Computed values

crystal  space group  case  theory  remark  result
Ba2Ga4InMgZn2  C222  (001) plane strained biaxially by -1%  r²SCAN  -  cell length a 6.406 Å; b-axis length 11.19 Å; c-axis length 6.527 Å; D_calc 5.847 g/cm3; average nearest-neighbour interatomic distance 2.817 Å; d_min(Ba–first shell) 3.442 Å
AsBr4La4P  C2/m  -  PET-OMat-S (machine-learned potential)  doubtful: it includes the strain energy of another functional's geometry  energy relative to the composition-weighted average of La2PBr2 and La2AsBr2 in their P-3m1 forms 0.685 meV per atom
AsIn4N3  P3m1  under uniaxial strain of -2.4% in the [0001] direction  PET-OMat-S (machine-learned potential)  -  min. optical phonon freq. at Γ (imag. as negative) 37.05 1/cm
ordered MgS0.6Se0.4  I-4m2  -  PET-OMat-S (machine-learned potential)  -  elastic tensor component C44 24.45 GPa; VRH Poisson's ratio 0.345; polycrystalline longitudinal sound velocity 5.363 km/s; polycrystalline transverse sound velocity 2.607 km/s; Debye temperature ΘD from the average sound velocity 299.9 K
As2In3P  P3m1  -  rev-vdW-DF2  -  formation energy -0.18 eV per atom
BeLi2S4Sn  I-4  -  MACE-MPA-0 (machine-learned potential)  -  bulk elastic modulus 43 GPa
La3Y3Hg3Mg2Al  Imm2  -  HSE06  -  volume per atom 28.1 Å³/atom
Co4NbTa4W2Zr  Amm2  (001) plane strained biaxially by +0.75%  PET-OMAD-S (machine-learned potential)  -  volume per atom 15.1 Å³/atom
Cu2In3PdY3  P-62m  -  HSE06  -  calculated E_gap 0.00 eV
FrCdCl3  Pm-3m  -  r²SCAN  -  min. optical phonon freq. at Γ (imag. as negative) 49.96 1/cm; mean electronic dielectric constant ε∞ 3.281; directionally averaged long-wavelength refractive index 1.811; linear birefringence (e-ray index minus o-ray index) 0.000
Ca2Pd3Si  R-3m  -  HSE06  -  electronic density of states near the Fermi level (within about 0.2 eV) 0.187 states/eV per atom
K2MgGeSe4  I-42m  +1.2% biaxial strain in the (110) plane  GGA-PBEsol  -  min. optical phonon freq. at Γ (imag. as negative) 76.69 1/cm; mean electronic dielectric constant ε∞ 5.427; directionally averaged long-wavelength refractive index 2.329